Formula & Space group & Method & Formation energy [eV per atom] \\
\hline
MnTaO4 & P2/c & r2SCAN+U & -2.71 \\